Simulation summary

Within r²SCAN molecular dynamics, the recoil ejection of SiBr from the surface of initially clean Si(100)-p(2×2) (asymmetric dimers) with 3.4 HBr/nm² added (1.18 nm² cell, 0 K, one simulation of a 19.03 eV kick along the outward normal to the whole SiBr unit, which is anchored by 3 Si-Si bonds and whose Si sits 2.07 Å below the top atom) is found to have a net spin moment inside the atomic spheres of the SiBr at 9.03 fs of 0.00 Bohr magnetons, a net spin moment inside the atomic spheres of the SiBr at 18.41 fs of 0.00 Bohr magnetons, a net spin moment inside the atomic spheres of the SiBr at 28.05 fs of 0.00 Bohr magnetons, a net spin moment inside the atomic spheres of the SiBr at 38.02 fs of 0.27 Bohr magnetons, a net spin moment inside the atomic spheres of the SiBr at 50.14 fs of 0.01 Bohr magnetons and a net spin moment inside the atomic spheres of the SiBr at 61 fs of 0.00 Bohr magnetons.